According to PET-OMat-S (machine-learned potential), cubic SrF2 ((110) plane strained biaxially by +2%, remaining dimensions unchanged) (remark: without LO-TO splitting) has a highest Γ-point phonon frequency of 258 cm⁻¹. As measured, unstrained SrF2 (fluorite, Fm-3m) has a highest zone-centre phonon of 383 cm⁻¹ (300 K).
At the DFT-PBE level, NbTiGe2 (Cmmm, No. 65) (remark: without LO-TO splitting) shows a highest Γ-point phonon frequency of 277 cm⁻¹.
According to PBE0, ZrSnSe4 (P-3m1) (+2% biaxial strain in the (0001) plane) has a calculated direct band gap of 2.436 eV.
According to DFT-PBE, Al3As2PO12 (C2, No. 5) (-0.8% strain applied along the [001] axis) has a CBM effective mass of 0.65 m_e.
At the DFT-PBEsol level, Na3SbAs2I2 (Fmm2, No. 42) (remark: without LO-TO splitting) shows a highest Γ-point phonon frequency of 262 cm⁻¹.
At the BLYP level, HfO2 (P4_2/nmc, No. 137) (under 8 GPa pressure) shows a lowest optical-branch frequency at the BZ center (negative for an imaginary mode) of 64.26 cm⁻¹.
At the revPBE level, CuGaSi (F-43m) (remark: doubtful) shows a density of states within about 0.4 eV of the Fermi energy of 0.271 states/eV per atom.
According to DFT-PBEsol, a sheet of HfVSe4 has a density of states within about 0.2 eV of the Fermi energy of 0.456 states/eV per atom, a spin polarisation near the Fermi level of 72.95 % and a largest local spin magnetic moment μ_spin of 1.134 μ_B.
At the MACE-MPA-0 (machine-learned potential) level, TiSn3S4Te4 (C2/m, No. 12) shows a polycrystalline shear modulus in the Voigt-Reuss-Hill approximation of 11.82 GPa, a polycrystalline Young's modulus (Hill) of 30.85 GPa, a VRH Poisson's ratio of 0.305, a longitudinal sound speed in the polycrystalline material of 2.884 km/s, a speed of sound (shear waves, polycrystal) of 1.527 km/s and a Θ_D (elastic) of 166.4 K.
According to DFT (LDA), Sb2TiAlO6 (I4/m, No. 87) (under 12 GPa pressure) has a density of states within about 0.2 eV of the Fermi energy of 0.296 states/eV per atom.
According to PBE+D3(BJ), Mo2S2SeTe (P3m1, No. 156) (+2% strain applied along the [11-20] axis) has a ⟨ε_⊥⟩ of -0.370 %.
According to SevenNet-l3i5 (machine-learned potential), ScY2AlO6 (R3, No. 146) has a bulk modulus K of 156 GPa.